Simulation summary

crystal	space group	case	method	remark	result
FeNa2Se2	Ibam	-	LAK	not the ground state	maximum atom-resolved spin moment 3.421 μB
C11b MoGe2	-	point defect Er_Mo, substitution level 1/9	DFT (r2SCAN)	doubtful	energy of substitution 0.39 eV
Ga2ZnPdSc4(11-20) surface	R-3m	11.7-Å-thick slab	DFT (r2SCAN)	-	WF 3.84 eV
IrRu	I41/amd	-	MS-PBEl	-	DOS within ~0.2 eV of EF 0.889 states/eV per atom; Fermi-surface average of vF 6.597 10⁵ m/s
Pd2V2C(10-11) surface	R-3m	7.3-Å-thick slab	DFT-PBEsol	-	DOS within ~0.2 eV of EF 0.789 states/eV per atom
Cu2PSe4	I-42m	point defect S_Se, substitution level 1/20	DFT-PBEsol	-	energy of substitution -0.30 eV
AlCu2Mn Heusler alloy(1 1 0) surface	Fm-3m	6.2-Å-thick slab	hybrid DFT (HSE06)	-	magnetic moment 1.05 Bohr magnetons per atom
Zn4Ag	Immm	-	DFT (LDA)	-	calculated Eg 0.00 eV